{"compound": "Mo3TiZr2N6", "space_group": "P312", "system": "neutral Ti-on-Mo antisite (site 1 of 3), 36-atom supercell, referenced to the pure elements", "method": "optB88-vdW", "remark": "doubtful: it includes the strain energy of another functional's geometry", "defect formation energy [eV]": -2.3}